With vdW-DF2, we obtain for GaH12NSn3 [R3m] (remark: doubtful: the cell is unstable against strain in DFT) a C11 of 10.25 GPa, a C12 of 7.05 GPa, a C13 of 4.91 GPa, a C33 of 13.38 GPa and a C44 of 2.67 GPa.